Computed values

Compound; Symmetry; System; Functional; Remark; Result
β-Si₃N₄(0001) with 6.0 × 10¹⁴ cm⁻² OH and 6.0 × 10¹⁴ cm⁻² NH; -; tricarbonyl(1,3-cyclohexadiene)ruthenium adsorbed, 1.50 nm² supercell; transition-state theory on r2SCAN+rVV10; "not checked against measurements; the slab has a lower form"; "kB T² d ln k_des/dT for molecular desorption at 250 °C 0.58 eV; base-10 logarithm of the Arrhenius A factor for non-dissociative desorption in s⁻¹ at 250 °C 18.0; log10 k_des (k_des in s⁻¹) for desorption of the intact molecule at 150 °C 11.1; log10 k_des (k_des in s⁻¹) for desorption of the intact molecule at 250 °C 12.4"
Yb-doped rocksalt AlN with 33.3% of the cation sites substituted; -; fully relaxed, single Al₃₂Yb₁₆N₄₈ SQS; DFT-LDA; "the same calculation in HSE06 missed its lab check; 4f levels left out"; theoretical Eg (counting any defect levels) 1.38 eV
non-crystalline In–Ga–Zn oxide with [In]:[Ga]:[Zn] = 1:1:4; -; In atom (bonded to 5 O at 2.09 to 2.19 Å), defect-free, melt-quenched sample 3; r2SCAN with semicore states; "such values missed their lab check, which had only other elements; a learned potential made the glass"; ¹¹⁵In quadrupole coupling C_Q (eQV_zz/h) -145 MHz
amorphous Ta₂O₅ with 4.7×10¹⁴ OH/cm²; -; "H2O adsorbed on a full inhibitor layer of bis(dimethylamino)dimethylsilane (bound by SiMe2(NMe2)2 + H* → SiC4H12N* + C2H7N; 3.1 per nm²), 1.27 nm² supercell"; transition-state theory on optB88-vdW//r2SCAN+rVV10; "r2SCAN+rVV10 missed its lab check on layers' densities and losses; one patch of a glass that a learned potential made; the slab has a lower form"; "kB T² d ln k_des/dT for molecular desorption at 250 °C 0.53 eV; log10 k_des (k_des in s⁻¹) for desorption of the intact molecule at 150 °C 9.8; log10 k_des (k_des in s⁻¹) for desorption of the intact molecule at 250 °C 11.1; log10 k_des (k_des in s⁻¹) for desorption of the intact molecule at 350 °C 11.9; log10 k_des (k_des in s⁻¹) for desorption of the intact molecule at 450 °C 12.4"
amorphous InGaZnO4 (cooled at 3 K/ps); -; "Ga atom (bonded to 4 O; 2.34 Å from the defect) at interstitial H (charge +1; as a hydroxyl; nearest metals Ga at 2.3 Å, In at 2.5 Å, In at 2.8 Å, In at 3.1 Å and Zn at 3.2 Å)"; LAK on r2SCAN geometries; "such values missed their lab check; a learned potential made the glass"; ⁷¹Ga QCC (C_Q) 16.2 MHz
silylated SiO₂ (α-cristobalite, (101) face) with 2.4 –OSi(CH₃)₃ and 2.4 residual OH per nm²; -; "C atom (bonded to 3 H and In; one of 3 alike) of intact adsorbed InMe3, coverage 0.61 × 10¹⁴ cm⁻²"; r2SCAN+rVV10; one of several forms of this termination; "d_C-H 1.09 Å; d_C-In 2.19 Å; height relative to the topmost heavy atom of the surface before adsorption -1.1 Å"
zincite (zinc(II) oxide); -; Zn vacancy, -2 charge state, 1 × 10²⁰ defects per cm³, excluding phonon scattering by free carriers; r2SCAN + T-matrix and Boltzmann transport; "this method missed its lab check on dopants that give free carriers; the defect's scattering is probably a little low; a lower structure may have been missed; this charge state may not be the stable one; rough, as an atom is too loosely held to be harmonic"; "in-plane (⊥ c) lattice thermal conductivity at 300 K 21.3 W/(m K); lattice contribution to the thermal conductivity in the c direction at 300 K 25.0 W/(m K)"
the gas-phase dissociation AsHCl2 → AsCl2 + H; -; -; B2GP-PLYP-D3(BJ)//ωB97X-D3(BJ); not checked against measurements; 0 K bond dissociation energy 2.67 eV
ruthenium aluminide; No. 221; (5 5 -1) free surface, miscut from (110), not reconstructed, second most favorable edge in PBEsol at the middle of the chemical potential range, most undercoordinated atom Ru with 7 neighbors, 0.5 Al atoms per period short of the bulk-plus-terrace count; LDA on rescaled PBEsol geometries; not checked against measurements; E_vac − EF 5.00 eV
NH₃ on unpassivated In₀.₅Ga₀.₅As(110); -; adsorbed as the whole molecule, 0.69 per square nanometre; r2SCAN+rVV10; the alloy is an ordered stand-in; "surface distortion energy 0.17 eV; E(adsorbate in adsorbed geometry) − E(relaxed free adsorbate) 0.01 eV; E_int between the deformed adsorbate and surface -1.47 eV; adsorption energy contribution from nonlocal vdW correlation -0.13 eV; zero-point vibrational energy difference upon adsorption 0.12 eV; highest harmonic vibrational frequency of the adsorbate 3537 cm^-1"
O vacancy with added H near the interface of Al2O3 on GaN(0001); -; 0.8 Å into amorphous Al₂O₃ from interface 1 (Ga face, (0001), of GaN); TASK; "one site in one model; shallow levels aren't counted; the passivant doesn't stay bonded at the defect; includes a wider rearrangement of the stack; its depth differs with its charge"; "stable charge state at the VBM of GaN 3 e; equilibrium charge state with EF at the conduction band edge of GaN 1 e"
NMe3 adsorbed on bare Cu(111); -; adsorbed as the whole molecule, 1.14 per square nanometre; r2SCAN+rVV10; -; "shortest interfacial N-Cu bond, adsorbate N to substrate Cu 2.19 Å; largest change in C–N bond distance upon adsorption 0.023 Å"
Cs adatom on a free-standing 1H-MoSe₂ monolayer with a V_Se2 column vacancy (top and bottom Se of the same column missing); -; saddle-point geometry for through-sheet diffusion; r2SCAN+rVV10; -; sheet deformation energy 4.49 eV
the reaction SiSiSi* → Si2* + Si* on Rh(211); -; -; harmonic transition-state theory on optB88-vdW//rev-vdW-DF2; "the same calculation in rev-vdW-DF2 missed its lab check on barriers; an adsorbate's atoms are at most weakly bonded to each other; the barrier may be too low, as DFT didn't follow the whole path"; "log10 of the rate constant of the forward reaction in s⁻¹ at 200 °C 8.3; log10 of the rate constant of the forward reaction in s⁻¹ at 300 °C 9.1; log10 of the rate constant of the forward reaction in s⁻¹ at 400 °C 9.7; common logarithm of the rate constant of the back reaction in s⁻¹ per site, at 300 °C and unit coverages 6.6"
polar o-phase (Pca21) ZrO₂ (001) film with 8 layers of metal ions and vacuum on both sides; -; polar axis along c, uptake of 2 H₂O per face per 27 Å² cell, face polarity as cut; r2SCAN+rVV10; "not checked against measurements; the film left that phase as it relaxed, and what it became depends on the search"; percentage change from bulk in the separation of cation layers 7 and 8 (labelled from the positively polarised face) 11.4 %
Fe in place of Al at the 180° domain wall on (11-20) in wurtzite AlN; -; the armchair inversion boundary, charge 0, one defect per 107 Å² of wall, wall moving held flat; PBEsol on r2SCAN+rVV10 geometries; not checked against measurements; "domain-wall step barrier through the defect, easier direction 1.784 eV; energy barrier for the domain wall to step through the defect in the harder direction 1.784 eV; overall barrier to wall passage through the defect, lower-barrier direction 1.944 eV; maximum cumulative energy rise as the domain wall passes the defect, harder direction 1.953 eV; domain-wall motion barrier without the defect, for the same wall area 1.873 eV"
(110) surface of molybdenum with a 2×1 superstructure of oxygen in threefold hollows at half-monolayer coverage; -; "C atom (bonded to H, 2 C and Co; one of 5 alike) of intact adsorbed CoCp(CO)2, coverage 0.89 × 10¹⁴ cm⁻²"; r2SCAN on r2SCAN+rVV10 geometries; -; "ground-state Bader charge of C -0.11 e; q_Bader(C) with the core hole (hole charge included) -1.24 e; ΔN_Bader of the adsorbate (core-hole state minus ground state, overestimates charge transfer) 0.77; difference between the highest and lowest initial-state C 1s shifts of like atoms 0.15 eV"
clean silicon (001) surface with a 2×1 reconstruction; -; "reaction SiCl2(g) → SiCl2* (addition to dangling bonds; the Si atom bridges the two sites) at the two atoms of one dimer (bare Ge and bare Ge), 2.36 nm² surface cell"; r2SCAN+rVV10; -; "length of the shorter of the two newly formed Si–Ge bonds in the product 2.35 Å; bond length d_Si–Ge in the reaction product (longer of two new bonds) 2.35 Å"
1 ML H(fcc)/Co(0001); -; reaction BuSH → SH* + C4H9* (BuSH = butanethiol), 0.84 nm² supercell, gas pressure 10 Pa; transition-state theory on rev-vdW-DF2//r2SCAN+rVV10; "this method missed its lab check on sticking probabilities; the product can fall back, so it assumes a further step that takes 1 s; with estimated vibrations"; "lg(r_net / s⁻¹) per site, competing pathways excluded, T = 150 °C -27.5; lg(r_net / s⁻¹) per site, competing pathways excluded, T = 250 °C -24.9; lg(r_net / s⁻¹) per site, competing pathways excluded, T = 350 °C -23.2; lg(r_net / s⁻¹) per site, competing pathways excluded, T = 450 °C -21.8"
H adatoms on the Si-terminated (011) surface of MnP-type RhSi (axes b < a < c); -; surface cell area 1.58 nm²; rev-vdW-DF2; -; "Φ at 24.0 adsorbates per nm² 4.45 eV; average QTAIM (Bader) charge per adsorbate at 24.0 nm⁻² -0.21 e"
aqueous Si(GeH₃)(OH)₂-GeH₃ + F⁻ reaction (Si–Ge cleavage, SiGe cluster model); -; explicit solvation by 3 further H2O, 1 mol dm⁻³ etchant, by an associative mechanism; ωB97M-V/C-PCM//B3LYP-D4; "this method missed its lab check; ωB97M-V's barriers for Ge and SiGe are far above those from measured etch rates"; "Gibbs free energy barrier at 25 °C (largest rise from the reactants or any preceding minimum) 36.4 kJ mol⁻¹; log10 of the Eyring rate constant per bond (s⁻¹) at 25 °C and 1 M etchant 6.4"
the intermediate in the aqueous cleavage of the Si-H bond of Si(GeH3)2(OH)-H (a cluster model of SiGe) by HF; -; "3 further explicit waters, etchant at 1 mol/L, associative path; at this point: adduct"; ωB97M-V/SMD//B3LYP-D4; -; "Wiberg bond order between the central Si and the leaving H 0.87; IAO charge on the central Si atom 0.98 e; IAO atomic charge on the departing H atom -0.19 e; Si-F WBO (newly formed bond) 0.36"
zinc-blende aluminium phosphide; -; Na replacing Al; DD-RSH-CAM; -; "zero-phonon line energy E_ZPL for capture of an electron by the defect with charge -1 1.18 eV; dFC (electron capture, initial charge state -1) 0.30 eV; average vibrational quantum for electron capture by a centre of charge -1 40 meV; lower-bound estimate of the Huang–Rhys parameter S for electron trapping in charge state -1 7.5; classical electron capture barrier ΔEb (initial charge -1) 0.66 eV; luminescence band maximum for radiative capture of an electron by the defect with charge -1 0.88 eV"
bare cubic TaN(100), distorted; -; reaction H2 → H* + H* (on the surface's metal atoms), 1.54 nm² supercell; r2SCAN+rVV10; "a structure isn't fully relaxed; the ideal slab's distortion is peculiar to this cell"; QTAIM charge of the reacting Ta atom at the transition state 1.81 e
gas-phase reaction HfH4 + HF → HfH3F + H2; -; -; ωB97M-V//PBE0-D3(BJ); -; "reaction enthalpy ΔHr at T = 298 K -244.0 kJ mol⁻¹; G(products) − G(reactants) at 298 K and 1 bar -241 kJ mol⁻¹; G(products) − G(reactants) at 500 K and 1 bar -240 kJ mol⁻¹; G(products) − G(reactants) at 700 K and 1 bar -239 kJ mol⁻¹"
beta-gallium(III) oxide; No. 12; Te replacing O, 3-fold Ga-coordinated O site, mean distance 1.91 Å, total magnetic moment 0 μB for q = +4 and 1 μB for q = +3; DD-r2SCAN + one-dimensional multiphonon theory with HSE06 coupling; "the same atoms are lower as another defect; a lower electronic state was found; one charge is never the lowest (negative U); one vibration describes it poorly; an unsure charge correction; from an extrapolated curve; such values missed their lab check badly, and real capture can be far faster"; electron capture cross section by direct multiphonon emission at 300 K for the defect in charge state +4 4.4e-15 cm²
gas-phase ion-pair formation e⁻ + GeH2(NHMe2) → GeH2⁻ + HNMe2⁺ + e⁻; -; -; ωB97M-V//ωB97X-D3(BJ); not checked against measurements; thermochemical onset at 0 K 8.34 eV
periodic (001) heterostructure of rutile-structured TiO₂ and SiO₂; -; layers alternately 5 and 1 cation planes thick, stress-free, space group C2/m, a ≤ b in the ideal rutile setting, mechanically clamped single-domain response at 0 K; DFT (PBEsol); "the same calculation in r2SCAN+rVV10 missed its lab check; undoped rutile TiO2 comes out much too soft"; "lowest principal static k-value 69.7; principal static dielectric constant ε2 (ε1 ≤ ε2 ≤ ε3) 88.3; ε_static (largest eigenvalue) 150"
interstitial H near the interface of amorphous SiO2 on amorphous InGaZnO4; -; 3.5 Å into the amorphous InGaZnO4 from interface 1, bonded to 1 O at charge +1, bonded to 1 Ga at charge -1, Fermi level at the VBM of amorphous InGaZnO4, against H2 molecules; HISS; "one site in one model; its depth differs with its charge; not checked against measurements"; defect formation energy in charge state -1 4.61 eV
the reaction CH3CH2CH2* → CH3CH2CH* + H* on Sc/Si-terminated ScSi(010) (axes c < a < b); -; -; harmonic transition-state theory on optB88-vdW//rev-vdW-DF2; "the same calculation in rev-vdW-DF2 missed its lab check on barriers; the program warned about an electronic state"; "log10 of the rate constant of the forward reaction in s⁻¹ at 200 °C -2.5; log10 of the rate constant of the forward reaction in s⁻¹ at 300 °C 0.3; log10 of the rate constant of the forward reaction in s⁻¹ at 400 °C 2.2; common logarithm of the rate constant of the back reaction in s⁻¹ per site, at 300 °C and unit coverages 5.8"
gas-phase reaction Ru(C2H5)Cp(CO)2 + Si(OH)(NH2)3 → Ru(OSi(NH2)3)(C2H5)(CO)2 + CpH; -; "second reactant: a molecular model of a silanol on nitride; surface modeled: silicon nitride"; PW6B95-D3(BJ)//ωB97X-D3(BJ); "not checked against measurements; the new group bends back onto the metal, which a surface may not allow"; enthalpy change of the reaction at 298 K 95.0 kJ mol⁻¹
aqueous-phase hydrolysis of the Si-C linkage by H₃O⁺ in the Si(OH)F₂-CH₃ cluster representing a low-κ organosilicate dielectric; -; explicit solvation by 3 further H2O, 1 mol dm⁻³ etchant, by an associative mechanism; ωB97M-V/SMD//B3LYP-D4; "this method missed its lab check; probably too high, as the hydronium must stay beside the bond"; "G(reactant complex) − G(separated reactants) at 25 °C 32.4 kJ mol⁻¹; relative Gibbs energy of the intermediate adduct (25 °C, separated reactants taken as zero) 67.5 kJ mol⁻¹; TS2 free energy relative to the reactants at infinite separation (Si-C breaking, transfer of 3 H, T = 25 °C) 191.4 kJ mol⁻¹; ΔG(separated reactants → product complex) at 25 °C -38.4 kJ mol⁻¹"